First-principles data

Calculations on trigonal Na2MgSc2Te5 in P3m1 with r2SCAN+rVV10 (remark: the crystal is unstable) yield a ΔE_rxn for Te(s) release of 1.90 eV per Te atom.